Q: What does r2SCAN+U give for CrTa2O6 (P-1)?
A: The electron density of states mass is 2.7 m_e, the effective density of conduction states at 300 K is 1.1e+20 per cm³, the distance to the next conduction band of its spin is 0.02 eV, the distance to the conduction bottom of the other spin is 0.01 eV, the hole mass is 2.6 m_e and the hole density of states mass is 5.1 m_e.